When an O atom (in H5O3Si2; bonded to H and O; accepting an H bond from O, donating an H bond to O) of the adsorbed product of the step O-SiH2(SiH3)* + O3 → O-SiH(SiH3)(OOOH)* (earlier: Si3H8 binds at O-H and loses SiH3 as SiH4) on α-cristobalite SiO2(101) with 4.9 single silanols per nm² (coverage 0.61 per nm²) is calculated with r²SCAN on r²SCAN+rVV10 geometries (remark: the product may have lower forms; less sure, as electrons probably drifted into a level that the hole pulls down), the Bader charge on core-ionised O, counting the hole's positive charge is -0.39 e and the Bader electron gain ΔN of the adsorbate in response to core ionization (overestimates the transferred charge) is 0.12.

When ZnEt2 adsorbed on Ge(111), with one Cl on each top Ge atom (coverage 0.80 per nm², reacted: split into ZnC2H5Cl (with Cl from the surface, unbound) and C2H5 (on Ge), 1 Zn-C bond opened) is calculated with ωB97M-V//r²SCAN+rVV10 (remark: not checked against measurements; other products may be lower), the reactive adsorption energy from the gas (negative if exothermic) is -1.61 eV.